Q: What does HSE06 give for trigonal Ta4CP2N (No. 164) (at the lattice parameters of V4CP2N)?
A: The calculated band-gap energy is 0.0 eV.

Task: estimate the PBEsol result for tetragonal ZnCoFe2 (No. 99).
Answer: calculated band-gap energy 0.0 eV